Simulation summary

r2SCAN+SOC gives the (010) surface of SrPtZn [Pnma, no. 62] (thickness t = 4.4 Å) a N(E) within ~0.2 eV of E_F of 0.237 states/eV per atom.
r2SCAN meta-GGA predicts that the (010) surface of SrAgAl2Si [Imm2, no. 44] (thickness t = 6.6 Å) has a N(E) within ~0.2 eV of E_F of 0.407 states/eV per atom.